DFT results

Compound & Space group & System & Functional & Remark & Result \\
\hline
TlSe-type InGaSe2 & I4/mcm & - & GGA-PBEsol & without LO-TO splitting & highest Γ-point phonon frequency 270 1/cm \\
intermetallic Ca₂CuIn & P4/mmm & - & LDA & - & density of electronic states g(E) within roughly 0.2 eV on either side of the Fermi level 0.718 states/eV per atom \\
tungsten phosphide (W₂P₃) & P6̄m2 & - & MACE-MPA-0 (machine-learned potential) & - & modulus of rigidity (Hill average) 80.64 GPa; Hill Young's modulus E_H 216.1 GPa; elastic stiffness constant C11 310.2 GPa; elastic stiffness constant C12 141.8 GPa; elastic stiffness constant C13 176.2 GPa; elastic stiffness constant C33 478.2 GPa \\
HfZrC2 & Pmmn & - & PET-OMAD-S (machine-learned potential) & - & formation energy from the elements -0.97 eV atom⁻¹ \\
beta-TeO₃ & - & +1.6% biaxial strain in the (10-10) plane, other dimensions held & GGA-PBEsol & - & theoretical lowest direct bandgap 1.185 eV \\
intermetallic TiCoCuAl & Pmmm & - & r²SCAN & - & density of electronic states g(E) within roughly 0.2 eV on either side of the Fermi level 0.725 states/eV per atom; mean Fermi speed 3.444 10⁵ m/s; intraband plasma frequency ω_p (isotropic average) 4.676 eV; directionally averaged resistivity–mean free path product 9.279 10⁻¹⁶ Ω m² \\
Au₂SbAsS₄ & P1 & -1% biaxial strain in the (010) plane & r²SCAN & - & lattice parameter along the a axis 5.613 Å; cell parameter along the b axis 6.458 Å; lattice constant c 6.432 Å; volumetric mass density 5.717 g cm⁻³; mean nearest-neighbour distance 2.304 Å; shortest S–X distance (X in the first shell) 2.277 Å \\
strontium calcium germanide (SrCaGe) & F4̄3m & - & HSE06 & - & lowest ω_opt(Γ) (< 0 if imaginary) 135.7 1/cm \\
W₃VC₂N₂ & R3̄m & - & SCAN & doubtful: it includes the strain energy of another functional's geometry & formation energy from the elements -0.01 eV atom⁻¹ \\
Sc2AlO & P63/mmc & - & GGA-PBEsol & without LO-TO splitting & highest Γ-point phonon frequency 453 1/cm \\
MgCu₂GeTe₂Se₂ & Fmm2 & - & PET-OMAD-S (machine-learned potential) & - & incompressibility 54 GPa \\
As₂OSe₂ & P2₁ & - & PBEsol+D3(BJ) & doubtful: this method may have relaxed the cell to another structure than the given one & formation energy from the elements -0.41 eV atom⁻¹ \\
TaPt & Pmma & - & HSE06 & without LO-TO splitting & highest Γ-point phonon frequency 180 1/cm \\
Mg₂PbSiP₄ & I4̄ & on the lattice of Mg2PbSiAs4 & r²SCAN & - & theoretical lowest direct bandgap 1.131 eV \\
Y3Sb2Se & P-3m1 & - & r²SCAN & - & atomic volume 27.9 Å³/atom \\
sodium magnesium copper selenide (NaMgCuSe₂) & P2/c & - & GGA-PBEsol & - & atomic volume 22.9 Å³/atom \\
MgGa₂S₃Se & P1 & - & GGA-PBEsol & - & lowest ω_opt(Γ) (< 0 if imaginary) 92.89 1/cm; one-third of the trace of the high-frequency dielectric tensor 5.788; polarization-averaged long-wavelength refractive index 2.406 \\
intermetallic Pd₃Pt₅In₄ & P1̄ & - & SevenNet-0 (machine-learned potential) & - & incompressibility 156 GPa \\
Au2AlGaS4 & I-4 & - & GGA-PBEsol & - & atomic volume 20.6 Å³/atom \\
TiVN & P3m1 & - & HSE06 & - & incompressibility 245 GPa \\
AuAsSe₄ & P1̄ & - & PET-OMat-S+D3(BJ) (machine-learned potential) & - & incompressibility 18 GPa \\
Sn4AsSbBr2 & P2/m & - & N12-SX & - & atomic volume 30.4 Å³/atom \\
Ag2Al & P-62m & - & GGA-PBEsol & - & formation energy from the elements -0.12 eV atom⁻¹ \\
FeB-type ZrGe & - & - & r²SCAN & - & volumetric mass density 7.234 g cm⁻³; mean nearest-neighbour distance 2.700 Å; lattice parameter along the a axis 7.100 Å; cell parameter along the b axis 3.919 Å; lattice constant c 5.406 Å; mean separation ⟨d⟩ between germanium and its 9 closest neighbors 2.796 Å \\
yttrium scandium aluminum nitride (YSc₅AlN₇) & R3m & -1% uniaxial strain along [1-100] & r²SCAN & - & lattice parameter along the a axis 3.162 Å; lattice constant c 54.55 Å; volumetric mass density 4.596 g cm⁻³; mean nearest-neighbour distance 2.218 Å; shortest Al–X distance (X in the first shell) 2.119 Å; d_max from Al to its first coordination shell 2.163 Å \\
magnesium zinc cadmium oxide (Mg₂Zn₂CdO₅) & Cm & - & rev-vdW-DF2 & - & atomic volume 12.8 Å³/atom \\
potassium hafnium hydride (K₂HfH₆) & P6̄2m & +1.5% biaxial strain in the (0001) plane & HSE06+BSE & - & binding energy of the lowest Q = 0 exciton 1.086 eV; energy of the first bright exciton 4.143 eV; n(589 nm) with excitonic effects 2.157 \\
barium silver gold phosphide (Ba₂AgAuP₂) & P6̄m2 & on the lattice of Ba2AgAuAs2 & r²SCAN & - & density of electronic states g(E) within roughly 0.2 eV on either side of the Fermi level 0.023 states/eV per atom \\
Be2Mg2STe3 & Pmm2 & - & GGA-PBEsol & - & static dielectric constant ε_0 9.6 \\
Al₅PAs₂Sb₂ & R3m & - & rev-vdW-DF2 & - & electron effective mass 0.14 mₑ \\
In₅AlAs₃Sb₃ & P3m1 & - & PET-MAD-S 1.6 (machine-learned potential) & - & atomic volume 30.7 Å³/atom \\
HfZrTaNb₅S₁₂ & P1 & - & LDA & doubtful & directional harmonic mean hole mass ⟨1/m_h*⟩⁻¹ 4.972 mₑ \\